## surface reaction RuCl2(CO)3(ads) + SiH3(ads) → RuCl(CO)3(ads) + SiH3Cl(ads) on Ru(0001)
r2SCAN+rVV10//rev-vdW-DF2 results
remark: the same calculation in rev-vdW-DF2 missed its lab check; only an estimate, as no saddle converged; a reactant or product has no intact minimum
activation energy Ea (reference: reactants adsorbed separately): 0.95 eV

## step from cyclo[C(CHCH3)CHCHCHCH]* and O* (initial state) to cyclo[C(CHCH2)CHCHCHCH]* and OH* (final state) on the Mo(110) facet
r2SCAN+rVV10//rev-vdW-DF2 results
remark: the same calculation in rev-vdW-DF2 missed its lab check
activation energy Ea (reference: reactants adsorbed separately): 1.16 eV